Relaxed structures from a DFT study of Zr(N(CH3)2)3Cp adsorbed on Si-terminated ZrSi2(021) (axes c < a < b)

They can include metastable forms and reference structures, such as a clean host or a free molecule. Learned potentials proposed many of the starting structures, and made any amorphous part.

A slab (C11H23N3Si60Zr31), relaxed in rev-vdW-DF2 with the first 50 atoms held:
128
Lattice="12.395 0 0 -1.3933 12.3164 0 0 0 30" pbc="T T F"
Si 7.082 2.377 6
Si 4.324 4.841 6
Si 1.566 7.304 6
Si 11.204 9.767 6
Si 8.446 12.23 6
Si 2.045 2.289 6.352
Si 11.682 4.753 6.352
Si 8.925 7.216 6.352
Si 6.167 9.679 6.352
Si 3.409 12.143 6.352
Zr 0.223 0.25 7.045
Zr 9.861 2.713 7.045
Zr 7.103 5.177 7.045
Zr 4.345 7.64 7.045
Zr 1.588 10.103 7.045
Zr 7.454 0.019 7.301
Zr 4.696 2.482 7.301
Zr 1.939 4.946 7.301
Zr -0.819 7.409 7.301
Zr 8.818 9.872 7.301
Si 2.875 0.443 7.994
Si 0.117 2.906 7.994
Si 9.754 5.369 7.994
Si 6.997 7.833 7.994
Si 4.239 10.296 7.994
Si 10.233 0.355 8.345
Si 7.476 2.818 8.345
Si 4.718 5.282 8.345
Si 1.96 7.745 8.345
Si -0.797 10.208 8.345
Si 5.992 1.158 9.291
Si 3.235 3.621 9.291
Si 0.477 6.085 9.291
Si 10.114 8.548 9.291
Si 7.357 11.011 9.291
Si 0.956 1.07 9.642
Si 10.593 3.533 9.642
Si 7.835 5.997 9.642
Si 5.078 8.46 9.642
Si 2.32 10.923 9.642
Zr 8.771 1.494 10.335
Zr 6.014 3.957 10.335
Zr 3.256 6.421 10.335
Zr 0.499 8.884 10.335
Zr 10.136 11.347 10.335
Zr 3.607 1.263 10.591
Zr 0.849 3.726 10.591
Zr 10.487 6.189 10.591
Zr 7.729 8.653 10.591
Zr 4.971 11.116 10.591
Si 11.447 1.692 11.252
Si 8.677 4.165 11.254
Si 5.909 6.64 11.252
Si 3.153 9.088 11.268
Si 0.403 11.544 11.268
Si 6.38 1.592 11.645
Si 3.636 4.084 11.658
Si 0.888 6.55 11.664
Si 10.531 9.008 11.664
Si 7.771 11.462 11.658
Si 2.176 2.439 12.597
Si 11.82 4.905 12.592
Si 9.06 7.37 12.592
Si 6.302 9.826 12.597
Si 3.537 12.285 12.6
Si 9.547 2.238 13.011
Si 6.664 4.811 13.01
Si 3.94 7.222 12.994
Si 1.201 9.669 13.01
Si 10.856 12.116 12.993
Zr 7.633 0.192 13.64
Zr 4.848 2.678 13.638
Zr 2.108 5.144 13.655
Zr -0.643 7.604 13.66
Zr 8.997 10.064 13.655
Zr 9.403 4.977 13.794
Zr 2.522 0.046 13.862
Zr -0.224 2.505 13.853
Zr 6.637 7.448 13.853
Zr 3.885 9.899 13.861
Si 7.564 2.923 14.267
Si 10.445 0.467 14.527
Si 4.805 5.506 14.53
Si 2.104 7.921 14.538
Si -0.638 10.371 14.537
Si 5.101 0.155 14.94
Si 2.346 2.624 14.938
Si -0.433 5.075 14.932
Si 9.221 7.534 14.93
Si 6.465 10.014 14.938
H 8.834 4.486 16.156
C 8.153 3.612 16.254
H 9.638 1.937 16.6
H 6.16 4.63 16.629
C 8.645 2.342 16.791
C 6.8 3.764 16.796
C 7.602 1.718 17.483
C 6.468 2.593 17.485
H 8.044 6.401 17.497
H 11.789 3.291 17.646
H 7.635 0.719 17.914
H 5.493 2.37 17.915
H 11.433 5.77 17.865
H 6.377 6.831 17.956
C 7.396 6.645 18.356
C 11.302 3.198 18.639
H 10.836 2.199 18.691
C 10.943 5.57 18.839
H 7.769 7.599 18.776
N 10.325 4.253 18.869
Zr 8.331 3.802 18.954
H 10.194 6.354 19.017
H -0.294 3.225 19.406
N 7.411 5.589 19.357
H 11.721 5.657 19.622
H 5.514 6.068 20.194
H 6.001 2.684 20.347
C 6.57 5.914 20.495
N 8.1 2.646 20.626
H 6.641 1.123 20.93
C 6.761 2.223 21
H 6.909 6.849 20.982
H 10.116 2.412 21.187
H 6.606 5.114 21.248
H 9.101 0.962 21.452
C 9.117 2.07 21.487
H 6.521 2.519 22.04
H 8.958 2.365 22.543

A slab (C11H23N3Si60Zr31), relaxed in rev-vdW-DF2 with the first 50 atoms held:
128
Lattice="12.395 0 0 -1.3933 12.3164 0 0 0 30" pbc="T T F"
Si 7.082 2.377 6
Si 4.324 4.841 6
Si 1.566 7.304 6
Si 11.204 9.767 6
Si 8.446 12.23 6
Si 2.045 2.289 6.352
Si 11.682 4.753 6.352
Si 8.925 7.216 6.352
Si 6.167 9.679 6.352
Si 3.409 12.143 6.352
Zr 0.223 0.25 7.045
Zr 9.861 2.713 7.045
Zr 7.103 5.177 7.045
Zr 4.345 7.64 7.045
Zr 1.588 10.103 7.045
Zr 7.454 0.019 7.301
Zr 4.696 2.482 7.301
Zr 1.939 4.946 7.301
Zr -0.819 7.409 7.301
Zr 8.818 9.872 7.301
Si 2.875 0.443 7.994
Si 0.117 2.906 7.994
Si 9.754 5.369 7.994
Si 6.997 7.833 7.994
Si 4.239 10.296 7.994
Si 10.233 0.355 8.345
Si 7.476 2.818 8.345
Si 4.718 5.282 8.345
Si 1.96 7.745 8.345
Si -0.797 10.208 8.345
Si 5.992 1.158 9.291
Si 3.235 3.621 9.291
Si 0.477 6.085 9.291
Si 10.114 8.548 9.291
Si 7.357 11.011 9.291
Si 0.956 1.07 9.642
Si 10.593 3.533 9.642
Si 7.835 5.997 9.642
Si 5.078 8.46 9.642
Si 2.32 10.923 9.642
Zr 8.771 1.494 10.335
Zr 6.014 3.957 10.335
Zr 3.256 6.421 10.335
Zr 0.499 8.884 10.335
Zr 10.136 11.347 10.335
Zr 3.607 1.263 10.591
Zr 0.849 3.726 10.591
Zr 10.487 6.189 10.591
Zr 7.729 8.653 10.591
Zr 4.971 11.116 10.591
Si 11.431 1.696 11.27
Si 8.672 4.16 11.269
Si 5.914 6.631 11.265
Si 3.167 9.088 11.266
Si 0.401 11.548 11.266
Si 6.407 1.617 11.667
Si 3.649 4.085 11.663
Si 0.89 6.548 11.661
Si 10.524 9.011 11.665
Si 7.761 11.465 11.666
Si 2.182 2.445 12.598
Si 11.82 4.908 12.601
Si 9.056 7.374 12.6
Si 6.305 9.832 12.598
Si 3.546 12.29 12.595
Si 9.466 2.28 13.023
Si 6.72 4.741 13.027
Si 3.955 7.212 13.014
Si 1.214 9.67 13.014
Si 10.839 12.132 13.013
Zr 2.113 5.144 13.644
Zr 7.631 0.206 13.653
Zr 4.875 2.682 13.653
Zr -0.64 7.613 13.65
Zr 8.989 10.075 13.653
Zr 2.525 0.051 13.861
Zr -0.236 2.515 13.87
Zr 9.403 4.984 13.862
Zr 6.637 7.462 13.864
Zr 3.923 9.897 13.871
Si 10.385 0.516 14.52
Si 7.625 2.988 14.543
Si 4.858 5.458 14.509
Si 2.118 7.925 14.535
Si -0.631 10.366 14.507
Si 5.093 0.163 14.927
Si 2.34 2.624 14.935
Si -0.413 5.092 14.938
Si 9.222 7.564 14.938
Si 6.47 9.95 15.109
H 7.004 6.08 16.569
H 9.928 11.037 16.847
H 5.844 12.276 16.863
H 4.311 10.525 16.99
H 7.602 12.019 17.02
H 9.275 5.345 17.114
N 6.433 10.229 17.067
H 10.991 8.594 17.206
H 4.81 8.833 17.213
C 6.622 11.671 17.37
C 5.048 9.869 17.492
C 6.972 6.5 17.595
H 6.229 7.329 17.568
C 9.932 10.473 17.779
N 8.278 6.967 18.029
C 10.507 9.193 17.975
C 9.247 5.895 18.076
H 6.551 5.728 18.269
H 10.255 6.28 18.273
Zr 7.985 8.947 18.351
H 6.526 11.861 18.453
H 4.936 9.985 18.58
H 8.983 5.16 18.862
C 9.399 10.908 19.026
H 8.911 11.863 19.209
C 10.317 8.831 19.334
H 10.633 7.902 19.803
N 6.799 8.83 20.044
C 9.644 9.896 19.988
H 6.725 6.723 20.216
H 6.796 10.93 20.345
C 6.436 7.624 20.77
C 6.478 10.001 20.84
H 5.344 7.582 20.954
H 9.361 9.924 21.037
H 5.386 10.08 21.016
H 6.934 7.588 21.761
H 6.965 9.967 21.837

A slab (C11H23N3Si60Zr31), relaxed in rev-vdW-DF2 with the first 50 atoms held:
128
Lattice="12.395 0 0 -1.3933 12.3164 0 0 0 30" pbc="T T F"
Si 7.082 2.377 6
Si 4.324 4.841 6
Si 1.566 7.304 6
Si 11.204 9.767 6
Si 8.446 12.23 6
Si 2.045 2.289 6.352
Si 11.682 4.753 6.352
Si 8.925 7.216 6.352
Si 6.167 9.679 6.352
Si 3.409 12.143 6.352
Zr 0.223 0.25 7.045
Zr 9.861 2.713 7.045
Zr 7.103 5.177 7.045
Zr 4.345 7.64 7.045
Zr 1.588 10.103 7.045
Zr 7.454 0.019 7.301
Zr 4.696 2.482 7.301
Zr 1.939 4.946 7.301
Zr -0.819 7.409 7.301
Zr 8.818 9.872 7.301
Si 2.875 0.443 7.994
Si 0.117 2.906 7.994
Si 9.754 5.369 7.994
Si 6.997 7.833 7.994
Si 4.239 10.296 7.994
Si 10.233 0.355 8.345
Si 7.476 2.818 8.345
Si 4.718 5.282 8.345
Si 1.96 7.745 8.345
Si -0.797 10.208 8.345
Si 5.992 1.158 9.291
Si 3.235 3.621 9.291
Si 0.477 6.085 9.291
Si 10.114 8.548 9.291
Si 7.357 11.011 9.291
Si 0.956 1.07 9.642
Si 10.593 3.533 9.642
Si 7.835 5.997 9.642
Si 5.078 8.46 9.642
Si 2.32 10.923 9.642
Zr 8.771 1.494 10.335
Zr 6.014 3.957 10.335
Zr 3.256 6.421 10.335
Zr 0.499 8.884 10.335
Zr 10.136 11.347 10.335
Zr 3.607 1.263 10.591
Zr 0.849 3.726 10.591
Zr 10.487 6.189 10.591
Zr 7.729 8.653 10.591
Zr 4.971 11.116 10.591
Si 11.43 1.696 11.266
Si 8.674 4.171 11.268
Si 5.926 6.625 11.27
Si 3.159 9.084 11.265
Si 0.399 11.548 11.27
Si 6.406 1.621 11.659
Si 3.649 4.085 11.661
Si 0.89 6.546 11.665
Si 10.522 9.004 11.666
Si 7.768 11.474 11.662
Si 2.187 2.444 12.6
Si 11.816 4.901 12.594
Si 9.065 7.378 12.616
Si 6.298 9.828 12.585
Si 3.548 12.301 12.6
Si 9.486 2.286 13.017
Si 6.726 4.754 13.007
Si 3.962 7.212 13.028
Si 1.213 9.66 13.008
Si 10.831 12.14 13.013
Zr 7.635 0.225 13.648
Zr 4.878 2.685 13.643
Zr -0.642 7.606 13.641
Zr 8.991 10.075 13.633
Zr 2.122 5.147 13.65
Zr 2.523 0.048 13.867
Zr -0.229 2.512 13.861
Zr 9.404 5.012 13.879
Zr 6.675 7.443 13.887
Zr 3.886 9.907 13.855
Si 10.38 0.53 14.533
Si 7.634 2.993 14.498
Si 4.887 5.452 14.516
Si 2.113 7.911 14.539
Si -0.648 10.36 14.487
Si 5.101 0.165 14.937
Si 2.35 2.622 14.937
Si -0.396 5.077 14.924
Si 6.452 10.028 14.91
Si 9.173 7.524 15.14
H 10.078 10.046 16.706
H 9.659 4.518 16.795
H -0.753 8.324 16.75
H 8.336 9.759 16.938
N 9.545 7.996 17.021
H 7.031 4.122 17.187
H 11.198 6.649 17.184
H 5.424 8.741 17.226
H 4.361 6.548 17.267
C 9.337 9.448 17.269
C 10.96 7.705 17.366
C 9.132 4.603 17.746
C 7.755 4.365 17.964
H 5.126 5.194 18.128
C 4.925 6.271 18.177
C 5.882 8.466 18.193
N 6.155 7.033 18.267
H 6.811 9.063 18.294
H 9.455 9.672 18.344
H 11.159 7.956 18.422
Zr 8.156 6.818 18.525
C 9.732 4.915 18.998
H 5.205 8.791 19.007
H 4.274 6.476 19.05
H 10.786 5.132 19.161
C 7.498 4.535 19.35
H 6.533 4.436 19.841
C 8.721 4.866 19.992
N 8.547 7.912 20.245
H 10.574 7.291 20.34
H 6.567 8.545 20.659
C 9.831 7.853 20.923
H 8.856 5.056 21.054
C 7.568 8.558 21.105
H 10.242 8.869 21.09
H 7.842 9.613 21.305
H 9.746 7.367 21.917
H 7.505 8.048 22.088

A slab (C11H23N3Si60Zr31), relaxed in rev-vdW-DF2 with the first 50 atoms held:
128
Lattice="12.395 0 0 -1.3933 12.3164 0 0 0 30" pbc="T T F"
Si 7.082 2.377 6
Si 4.324 4.841 6
Si 1.566 7.304 6
Si 11.204 9.767 6
Si 8.446 12.23 6
Si 2.045 2.289 6.352
Si 11.682 4.753 6.352
Si 8.925 7.216 6.352
Si 6.167 9.679 6.352
Si 3.409 12.143 6.352
Zr 0.223 0.25 7.045
Zr 9.861 2.713 7.045
Zr 7.103 5.177 7.045
Zr 4.345 7.64 7.045
Zr 1.588 10.103 7.045
Zr 7.454 0.019 7.301
Zr 4.696 2.482 7.301
Zr 1.939 4.946 7.301
Zr -0.819 7.409 7.301
Zr 8.818 9.872 7.301
Si 2.875 0.443 7.994
Si 0.117 2.906 7.994
Si 9.754 5.369 7.994
Si 6.997 7.833 7.994
Si 4.239 10.296 7.994
Si 10.233 0.355 8.345
Si 7.476 2.818 8.345
Si 4.718 5.282 8.345
Si 1.96 7.745 8.345
Si -0.797 10.208 8.345
Si 5.992 1.158 9.291
Si 3.235 3.621 9.291
Si 0.477 6.085 9.291
Si 10.114 8.548 9.291
Si 7.357 11.011 9.291
Si 0.956 1.07 9.642
Si 10.593 3.533 9.642
Si 7.835 5.997 9.642
Si 5.078 8.46 9.642
Si 2.32 10.923 9.642
Zr 8.771 1.494 10.335
Zr 6.014 3.957 10.335
Zr 3.256 6.421 10.335
Zr 0.499 8.884 10.335
Zr 10.136 11.347 10.335
Zr 3.607 1.263 10.591
Zr 0.849 3.726 10.591
Zr 10.487 6.189 10.591
Zr 7.729 8.653 10.591
Zr 4.971 11.116 10.591
Si 11.43 1.696 11.265
Si 8.675 4.17 11.268
Si 5.926 6.626 11.268
Si 3.158 9.085 11.266
Si 0.399 11.547 11.271
Si 6.405 1.621 11.658
Si 3.648 4.084 11.658
Si 0.891 6.547 11.663
Si 10.521 9.003 11.668
Si 7.769 11.473 11.663
Si 2.187 2.443 12.599
Si 11.819 4.901 12.591
Si 9.064 7.372 12.616
Si 6.298 9.829 12.589
Si 3.546 12.302 12.6
Si 9.486 2.283 13.021
Si 6.723 4.758 13.003
Si 3.962 7.216 13.023
Si 1.207 9.662 13.012
Si 10.827 12.139 13.014
Zr 7.634 0.226 13.646
Zr 4.876 2.685 13.641
Zr 2.125 5.147 13.646
Zr -0.639 7.602 13.639
Zr 8.99 10.07 13.64
Zr 2.521 0.047 13.868
Zr -0.228 2.511 13.857
Zr 9.404 5.004 13.882
Zr 6.675 7.445 13.883
Zr 3.884 9.909 13.858
Si 10.378 0.528 14.538
Si 7.627 2.999 14.494
Si 4.878 5.453 14.505
Si 2.114 7.91 14.534
Si -0.66 10.364 14.494
Si 5.099 0.168 14.938
Si 2.349 2.623 14.936
Si -0.389 5.073 14.917
Si 6.449 10.038 14.916
Si 9.181 7.496 15.145
H 9.686 3.678 16.724
H 5.813 7.879 16.785
H -0.795 8.499 16.753
H 9.841 10.023 16.752
N 9.556 7.92 17.014
H 11.359 6.764 17.077
H 8.153 9.531 17.065
H 7.514 2.691 17.287
C 11.001 7.77 17.333
C 9.2 9.327 17.326
H 5.388 5.316 17.446
H 10.274 5.082 17.643
C 9.667 4.154 17.723
C 5.985 7.436 17.765
C 5.732 6.092 18.128
N 8.307 4.443 18.153
C 7.516 3.235 18.252
H 10.2 3.49 18.433
Zr 8.25 6.449 18.388
H 11.174 7.95 18.406
H 9.363 9.539 18.396
H 6.477 3.461 18.518
C 6.45 8.125 18.922
H 7.938 2.553 19.017
H 6.71 9.181 18.973
C 6.041 5.946 19.506
N 9.478 6.653 20.044
C 6.474 7.204 20
H 5.969 5.031 20.089
H 9.994 4.615 20.283
H 9.032 8.713 20.288
C 10.108 5.578 20.794
C 9.576 7.897 20.786
H 11.19 5.77 20.934
H 10.631 8.22 20.893
H 6.777 7.417 21.021
H 9.662 5.482 21.805
H 9.163 7.795 21.811
